Simulation summary

Crystal; System; Functional; Remark; Result
breaking of the Ti-O bond by aqueous F⁻ in titanium silicate modeled as the cluster TiF3-OSi(OH)3; explicit solvation by 3 further H2O, 1 mol dm⁻³ etchant, mechanism in which the metal first coordinates the new ligand; ωB97M-V/SMD//B3LYP-D4; "this method missed its lab check; the vibrations don't confirm a saddle; includes the metal's uptake of water; the metal may hold too few waters; forms with a further bridge, which can be much lower, were left out"; electronic energy of the second transition state relative to the separated reactants (Ti-O breaks) -117.6 kJ/mol
Sn–O bond cleavage in Sn(CH3)(OH)2-OSn(OH)2CH3 (tin-oxo photoresist cluster model) by H3PO4 in aqueous solution; explicit solvation by 3 further H2O, 1 mol dm⁻³ etchant, mechanism in which the metal first coordinates the new ligand; ωB97M-V/SMD//B3LYP-D4; "this method missed its lab check; no saddle was found, so a constrained structure stands in for it; includes the metal's uptake of water; the metal may hold too few waters; forms with a further bridge, which can be much lower, were left out"; electronic energy of the second transition state relative to the separated reactants (Sn-O breaks) -95.9 kJ/mol